- WPdPt (space group Cmcm): LDA theoretical band-gap energy 0.00 eV
- lithium iridium oxide (LiIrO2) (space group No. 166): PBEsol hole eff. mass (directional harmonic avg.) 1.922 m_e, G_Hill 33.04 GPa, Young's modulus (Voigt–Reuss–Hill average) 91.06 GPa, elastic modulus C11 273.3 GPa, elastic modulus C12 133.7 GPa
- As3P (space group No. 2): r2SCAN-L (remark: doubtful: it includes the strain energy of another functional's geometry) formation energy from the elements 0.03 eV/atom
- AgF2H (space group No. 194), [1-100], [0001] shear strain component = +3%: HSE06 theoretical band-gap energy 3.60 eV
- La4NiAl3 intermetallic (space group No. 25), lattice parameters set to La4NiGa3 values: PET-OMat-S (machine-learned potential) (remark: without LO-TO splitting) highest-frequency Γ mode without LO–TO splitting 337 1/cm
- Cd4Zn2Se3STe2 (space group No. 5): Stillinger-Weber (force field) compression modulus 55 GPa
- magnesium zirconium oxide (Mg2ZrO4) (space group No. 12): MACE-MPA-0 (machine-learned potential) volume 13.5 Å^3/atom
- SiCN2 (space group No. 31), +1% isotropic strain within the (001) plane: r²SCAN E_strained − E_unstrained 2.264 meV atom⁻¹, avg. in-plane stress (+ = tension) 4.433 GPa
- MoNi2Zn (space group P4/mmm): vdW-DF-cx electronic DOS in a window of about ±0.2 eV centered on the Fermi energy 0.723 states/eV per atom, avg. Fermi velocity v_F 3.489 10⁵ m/s
- Ba2MgAu intermetallic (space group No. 38): LDA electronic DOS in a window of about ±0.2 eV centered on the Fermi energy 0.752 states/eV per atom, avg. Fermi velocity v_F 3.413 10⁵ m/s
- NiCo5 (space group P2/m): PBEsol (remark: without LO-TO splitting) highest-frequency Γ mode without LO–TO splitting 285 1/cm
- barium iron bismuth oxide (Ba3FeBi2O9) (space group No. 164): r2SCAN+rVV10 electronic DOS in a window of about ±0.4 eV centered on the Fermi energy 0.083 states/eV per atom, spin polarization near the Fermi level -22.34 %, largest local magnetic moment (spin contribution) 3.872 μB
- Hf2Au3Rh (space group P4mm): LDA electronic DOS in a window of about ±0.2 eV centered on the Fermi energy 0.474 states/eV per atom
- PtAgZn2 intermetallic (space group No. 225): PBEsol theoretical band-gap energy 0.00 eV
- α-CdP2, uniaxially strained by -1.5% along [010]: r²SCAN static ε_r 10.6
- titanium tin sulfide (TiSn2S6) (space group No. 12): rVV10 compression modulus 36 GPa
- Ge3C (space group No. 166), +1.6% isotropic strain within the (0001) plane: HISS theoretical band-gap energy 0.00 eV
- ordered InP0.5Sb0.5 (space group No. 160), lattice parameters set to In2AsSb values: PET-MAD-S 1.6 (machine-learned potential) lowest optical phonon frequency at Γ (imaginary shown as negative) 32.95 1/cm
- cadmium yttrium selenide (CdY4Se7) (space group No. 8): r²SCAN volume 25.7 Å^3/atom
- ordered Mg0.75Zn0.25Se0.25Te0.75 (space group No. 6): PBEsol theoretical minimum direct band gap 1.419 eV
- TaMo3 intermetallic (space group No. 225): WC lowest optical phonon frequency at Γ (imaginary shown as negative) 190.1 1/cm
- YBi3Se4F4 (space group No. 156): r2SCAN+D3(BJ) theoretical density 7.144 g/cm3, average nearest-neighbor distance 2.450 Å, length of lattice vector a 8.132 Å, c lattice constant 4.496 Å, average bond length from Bi to its 3 closest atoms 2.551 Å, average bond length from Y to its 3 closest atoms 2.142 Å
- ordered Sc0.5In0.25Al0.25N (space group No. 10), uniaxially strained by +3.6% along [100]: PET-OMAD-S (machine-learned potential) volume 11.0 Å^3/atom
- ZnTe (space group F-43m): HSE06 theoretical band-gap energy 2.25 eV [experiment: band gap 2.3 eV (bulk)]